First-principles data

r²SCAN run on orthorhombic TiAu₅ [Cmmm, No. 65], at p = 10 GPa finished: distance from Ti to its farthest first-shell neighbor = 2.862 Å, volumetric change = -5.537 %